Calculated properties

Calculations on SSb2Se2 (space group P21/m, monoclinic) with r2SCAN+rVV10 yield a density of 5.33 g/cc and a crystal binding energy relative to isolated atoms of 3.10 eV per atom. With r²SCAN, we obtain for TaRhSn (space group F-43m) a density of 11.47 g/cc, an energy relative to competing phases of -109 meV atom⁻¹ and a crystal binding energy relative to isolated atoms of 6.03 eV per atom. Calculations on LaNiOP (space group P4/nmm, tetragonal) with r2SCAN+rVV10 yield a density of 6.21 g/cc, an energy relative to competing phases of -40 meV atom⁻¹, a crystal binding energy relative to isolated atoms of 6.03 eV per atom and a density of states at the Fermi energy of 0.33 per eV per atom. With r2SCAN+U, we obtain for Co2(PO4)F (space group P-1) a density of 3.92 g/cc and an energy relative to competing phases of 63 meV atom⁻¹. With rev-vdW-DF2, we obtain for Ba2P2Zn (space group Ibam, orthorhombic) a density of 4.74 g/cc and an energy relative to competing phases of -41 meV atom⁻¹. With r²SCAN, we obtain for RhVO4 (space group C2/m) a density of 5.90 g/cc, a crystal binding energy relative to isolated atoms of 5.39 eV per atom and a density of states at the Fermi energy of 0.289 per eV per atom. Calculations on Ag2BeCl4 (space group I-42m, tetragonal) with r2SCAN+rVV10 yield a density of 3.55 g/cc, an energy relative to competing phases of 51 meV atom⁻¹ and a crystal binding energy relative to isolated atoms of 3.28 eV per atom. Calculations on F6NaRb2Tl (space group Fm-3m, cubic) with r²SCAN yield a density of 5.01 g/cc, an energy relative to competing phases of -26 meV atom⁻¹ and a crystal binding energy relative to isolated atoms of 3.67 eV per atom. With r2SCAN+rVV10, we obtain for F3LiPb (space group P4mm, tetragonal) a density of 7.64 g/cc, an energy relative to competing phases of 7 meV atom⁻¹ and a crystal binding energy relative to isolated atoms of 4.30 eV per atom. With r2SCAN+rVV10, we obtain for NaO4Ru2 (space group P-1, triclinic) a density of 5.75 g/cc and a crystal binding energy relative to isolated atoms of 4.98 eV per atom. Calculations on F6OSi2 (space group C2/m, monoclinic) with r2SCAN+D4 yield a density of 2.42 g/cc and an energy relative to competing phases of -4 meV atom⁻¹. With GGA-PBE, we obtain for chromium vanadate (space group Cc, monoclinic) a density of 4.58 g/cc and a crystal binding energy relative to isolated atoms of 5.82 eV per atom. Calculations on cerium dialuminide (space group P6/mmm, hexagonal) with r²SCAN yield a density of 4.72 g/cc, an energy relative to competing phases of 62 meV atom⁻¹, a crystal binding energy relative to isolated atoms of 4.18 eV per atom and a density of states at the Fermi energy of 0.98 per eV per atom. Measurements on CeAl2 (Fd-3m) find a density of 4.924 g/cm³ (X-ray density). Calculations on Al5CeNi2 (space group Immm, orthorhombic) with r²SCAN yield a density of 4.89 g/cc, an energy relative to competing phases of -22 meV atom⁻¹, a crystal binding energy relative to isolated atoms of 4.52 eV per atom and a density of states at the Fermi energy of 0.41 per eV per atom. Calculations on B2Cl9Li3 (space group P21, monoclinic) with r2SCAN+rVV10 yield a density of 2.01 g/cc, an energy relative to competing phases of 25 meV atom⁻¹ and a crystal binding energy relative to isolated atoms of 3.65 eV per atom. Calculations on ErGeNi (space group Pnma, orthorhombic) with GGA-PBE yield a density of 9.46 g/cc, an energy relative to competing phases of -47 meV atom⁻¹ and a density of states at the Fermi energy of 0.56 per eV per atom.